Simulation summary

Task: estimate the DFT (PBEsol) result for TiCo6Si5 (space group Cmmm) (at 6 GPa).
Answer: longest Ti–X distance (X = first-shell neighbor) 2.787 Å and volume strain εV -2.391 %

Q: What does r2SCAN meta-GGA give for V2Ti2CN3 (space group Cmmm) (under uniaxial strain of +2.4% in the [001] direction)?
A: The longest Ti–X distance (X = first-shell neighbor) is 2.116 Å and the ⟨ε⊥⟩ is -0.506 %.

Task: estimate the r2SCAN meta-GGA result for Cu3CdTi8 (space group C2/m) (under uniaxial strain of +1.2% in the [001] direction).
Answer: longest Ti–X distance (X = first-shell neighbor) 3.020 Å and ⟨ε⊥⟩ -0.471 %

Task: estimate the r2SCAN meta-GGA result for TiHfCSi (space group Pm) ((100) plane strained biaxially by +1%).
Answer: longest Ti–X distance (X = first-shell neighbor) 2.409 Å and strain perpendicular to the (100) plane -0.504 %

Q: What does rVV10 give for MoNbTi2Se8 (space group Cm) ((100) plane strained biaxially by +0.5%)?
A: The longest Ti–X distance (X = first-shell neighbor) is 2.644 Å and the strain perpendicular to the (100) plane is -0.369 %.

Task: estimate the r2SCAN meta-GGA result for W5Ti2 (space group C2/m) (under uniaxial strain of -1.6% in the [010] direction).
Answer: longest Ti–X distance (X = first-shell neighbor) 3.220 Å and ⟨ε⊥⟩ 0.518 %

Q: What does HSE06 hybrid DFT give for TiSn3O8 (space group Immm) (-2% biaxial strain in the (001) plane)?
A: The longest Ti–X distance (X = first-shell neighbor) is 1.955 Å and the strain perpendicular to the (001) plane is 0.802 %.

Task: estimate the r2SCAN meta-GGA result for PbTi3O7 (space group P21/m) (+3% uniaxial strain along [010]).
Answer: longest Ti–X distance (X = first-shell neighbor) 2.268 Å and ⟨ε⊥⟩ -1.032 %

Q: What does DFT (PBEsol) give for tetragonal perovskite barium titanate (under uniaxial strain of -1.2% in the [110] direction) (remark: doubtful)?
A: The longest Ti–X distance (X = first-shell neighbor) is 2.219 Å.

Task: estimate the DFT (PBEsol) result for TiSSe (space group I2_12_12_1) (under uniaxial strain of -1% in the [010] direction).
Answer: longest Ti–X distance (X = first-shell neighbor) 2.386 Å and ⟨ε⊥⟩ 0.163 %

Q: What does r2SCAN meta-GGA give for Al8NbTi3 (space group Cm) (under uniaxial strain of +1% in the [010] direction)?
A: The longest Ti–X distance (X = first-shell neighbor) is 3.020 Å and the ⟨ε⊥⟩ is -0.254 %.

Task: estimate the r2SCAN+rVV10 result for PtTi4S10 (space group C2/m) ((001) plane strained biaxially by +1%).
Answer: longest Ti–X distance (X = first-shell neighbor) 2.442 Å and strain perpendicular to the (001) plane -0.680 %

Q: What does r2SCAN+D3(BJ) give for TiSOCl6 (space group P-1) (under an applied pressure of 3 GPa)?
A: The longest Ti–X distance (X = first-shell neighbor) is 2.447 Å and the volume strain εV is -13.84 %.

Task: estimate the DFT (PBEsol) result for Ti3Se4 (space group C2/m) (-0.75% uniaxial strain along [001]).
Answer: longest Ti–X distance (X = first-shell neighbor) 2.703 Å and ⟨ε⊥⟩ 0.385 %

Q: What does HSE06+D3 give for PtTiZr2S8 (space group P2/m) (under uniaxial strain of +3.6% in the [010] direction)?
A: The longest Ti–X distance (X = first-shell neighbor) is 2.475 Å and the ⟨ε⊥⟩ is -0.728 %.

Q: What does r2SCAN meta-GGA give for Al3Cu3Ni3NbTi2 (space group Imm2) (under an applied pressure of 15 GPa)?
A: The longest Ti–X distance (X = first-shell neighbor) is 2.501 Å and the volume strain εV is -7.187 %.

Q: What does r2SCAN meta-GGA give for NiCo3Ti2SiGe3 (space group P1) (under uniaxial strain of +2% in the [100] direction)?
A: The longest Ti–X distance (X = first-shell neighbor) is 3.220 Å and the ⟨ε⊥⟩ is -0.499 %.

Q: What does DFT (PBEsol) give for TiCr2Te2Se2 (space group Cm) (under uniaxial strain of -1% in the [100] direction)?
A: The longest Ti–X distance (X = first-shell neighbor) is 2.788 Å and the ⟨ε⊥⟩ is 0.220 %.

Task: estimate the r2SCAN+D3(BJ) result for TiTeSe2 (space group Pm) (under uniaxial strain of +2.4% in the [100] direction).
Answer: longest Ti–X distance (X = first-shell neighbor) 3.160 Å and ⟨ε⊥⟩ -0.330 %

Task: estimate the r2SCAN meta-GGA result for Sn3Pt2IrRu3Ti3 (space group Imm2) (under uniaxial strain of +0.75% in the [100] direction).
Answer: longest Ti–X distance (X = first-shell neighbor) 2.957 Å and ⟨ε⊥⟩ -0.270 %

Task: estimate the HSE06 hybrid DFT result for TiZrHf2O8 (space group C2/m) ((001) plane strained biaxially by +1.5%).
Answer: longest Ti–X distance (X = first-shell neighbor) 2.005 Å and strain perpendicular to the (001) plane -1.846 %

Task: estimate the DFT (PBEsol) result for Ti5Co6Ta (space group Cmmm) (under an applied pressure of 5 GPa).
Answer: longest Ti–X distance (X = first-shell neighbor) 2.572 Å and volume strain εV -2.553 %

Task: estimate the DFT (PBEsol) result for TiUCsTe5 (space group Pmma).
Answer: longest Ti–X distance (X = first-shell neighbor) 3.033 Å

Q: What does r2SCAN meta-GGA give for Al3TiHf4 (space group Fmmm) ((001) plane strained biaxially by +4.5%)?
A: The longest Ti–X distance (X = first-shell neighbor) is 3.217 Å and the strain perpendicular to the (001) plane is -4.056 %.

Q: What does r2SCAN meta-GGA give for TiCoSi (space group Pnma)?
A: The longest Ti–X distance (X = first-shell neighbor) is 3.226 Å.

Q: What does r2SCAN meta-GGA give for Ti10ON (space group P-1) (under uniaxial strain of -1% in the [001] direction)?
A: The longest Ti–X distance (X = first-shell neighbor) is 2.093 Å and the ⟨ε⊥⟩ is 0.308 %.

Q: What does DFT (PBEsol) give for Co6TiTa (space group Pmm2) ((001) plane strained biaxially by +1%)?
A: The longest Ti–X distance (X = first-shell neighbor) is 2.606 Å and the strain perpendicular to the (001) plane is -0.974 %.

Task: estimate the r2SCAN+D3(BJ) result for Sn3TiSSe7 (space group Pm) ((001) plane strained biaxially by -1.6%).
Answer: longest Ti–X distance (X = first-shell neighbor) 2.655 Å and strain perpendicular to the (001) plane 1.714 %